DFT results

Compound & Symmetry & System & Theory & Result \\
\hline
ZnSc2Al2O7 & R3m & (11-20) surface & r²SCAN & E$_{surf}$ 1.4 J/m2 \\
LaPt$_3$B (lanthanum platinum boride) & P4mm & - & r²SCAN+rVV10 & ρ 14.72 g/cm^3; formation energy with respect to competing phases -50 meV/atom; atomization energy per atom 6.75 eV/atom; D(E$_F$) 0.11 per eV per atom \\
SrPb(BO$_3$)$_2$ & R$\bar{3}$ & - & HSE06 & calculated energy gap 3.7 eV \\
Os$_6$B$_6$H & P31m & non-spin-polarized & r²SCAN & volume per atom 10 Å3/atom \\